crystal  symmetry  method  average volume per atom [Å³ per atom]
Heusler SnHfRu2  No. 225  SCAN  16